Ra2ZnSO6 in Fm-3m / LDA / density of states N(E) averaged over approximately EF ± 0.2 eV: 0.450 states/eV per atom
Hf2Ru in P4/mmm, lattice parameters set to Ta2Ru values / r2SCAN / density of states N(E) averaged over approximately EF ± 0.2 eV: 0.697 states/eV per atom
indium monophosphide in I4/m / LDA / density of states N(E) averaged over approximately EF ± 0.2 eV: 0.398 states/eV per atom
ZrHfNi2Ge4 in P4mm / HSE06 (remark: doubtful: the cells may be in different spin or electronic states, so their differences needn't come from the stated change) / density of states N(E) averaged over approximately EF ± 0.2 eV: 0.399 states/eV per atom
LuCuSn in P63mc / PBEsol / density of states N(E) averaged over approximately EF ± 0.2 eV: 0.155 states/eV per atom
InGa3P2Bi2 in P-4m2 / r2SCAN / density of states N(E) averaged over approximately EF ± 0.2 eV: 0.094 states/eV per atom
La2Zn2Al4SiGe in Amm2 / rev-vdW-DF2 / density of states N(E) averaged over approximately EF ± 0.2 eV: 0.496 states/eV per atom
MgTaZn2 in Fm-3m / r2SCAN / density of states N(E) averaged over approximately EF ± 0.2 eV: 0.837 states/eV per atom / average band velocity magnitude at EF: 3.411 10⁵ m/s / ħω_p (directional average): 4.906 eV / orientationally averaged ρλ figure of merit: 8.515 10⁻¹⁶ Ω m²
2H-tantalum(IV) telluride / r2SCAN+rVV10+SOC / density of states N(E) averaged over approximately EF ± 0.2 eV: 0.782 states/eV per atom
η-AuSn4 in Ccce, +0.8% uniaxial strain parallel to [100] / MVS / density of states N(E) averaged over approximately EF ± 0.2 eV: 0.373 states/eV per atom
LaCuSi in P63/mmc, -3% uniaxial strain parallel to [11-20] / PBEsol / density of states N(E) averaged over approximately EF ± 0.2 eV: 0.714 states/eV per atom / ΔE vs. the undeformed cell: 7.615 meV per atom / uniaxial tensile stress (negative in compression): -3.029 GPa
TiTa2NbC2 in Pm / TM / density of states N(E) averaged over approximately EF ± 0.2 eV: 0.650 states/eV per atom